When CH$_2$CF$_2$* on Ir(100) is calculated with rev-vdW-DF2, the ΔZPVE on adsorption is 0.01 eV, the q$_{Bader}$(ads) is -0.27 e, the adsorption-induced work function shift Δφ for a surface area of 1.19 nm² per adsorbate is 0.01 eV and the maximum harmonic vibrational wavenumber of the adsorbate is 3040 cm-1.
We ran LAK on r2SCAN geometries on a Zn atom (bonded to 3 O; to 4 O without the defect; 3.92 Å from the defect) at an O vacancy holding one H (charge -1; as H on metal; the missing O was bonded to 3 Zn; nearest metals Zn at 1.7 Å, Zn at 1.7 Å, Zn at 2.8 Å, Zn at 3.1 Å and In at 3.1 Å) in amorphous In-Zn oxide (In:Zn = 1:2) (remark: such values missed their lab check; a learned potential made the glass; it may ionize in a larger cell; metals trap two of the electrons, and in HSE06 such forms are almost never as stable as charge +1; includes a lasting rearrangement of the glass) and found that its zinc-67 quadrupolar coupling C_Q is 51.3 MHz.
We ran PBE0-D3(BJ)/SMD//B3LYP-D4 on Si-N bond breaking by H2O (aqueous, Si3N4 cluster model SiF$_3$-NHSiH$_3$) (associative route in pure H₂O, 4 explicit waters in addition to the reactants) (remark: this method missed its lab check; the change with temperature is unreliable; rough, as its top isn't a saddle; ωB97M-V's Si-N barriers are far below those from measured etch rates) and found that its log10 of the Eyring rate constant per bond (s⁻¹) in pure water at 80 °C is 7.4 and its log10 of the Eyring rate constant per bond (s⁻¹) in pure water at 160 °C is 6.9.
When hydrolysis of the Ge–O bond of Ge(OH)$_3$-OSiH$_3$ (a cluster model of SiGe oxide) in aqueous solution (associative route in pure H₂O, 4 explicit waters in addition to the reactants) is calculated with ωB97M-V/SMD//B3LYP-D4 (remark: this method missed its lab check), the electronic energy of INT3 (adduct) relative to the separated reactants is -28.6 kJ mol⁻¹, the electronic energy change from the isolated reactants to the fourth TS (cleavage of the germanium–oxygen bond) is -25.0 kJ mol⁻¹ and the relative electronic energy of the product complex (separated reactants set to zero) is -41.0 kJ mol⁻¹.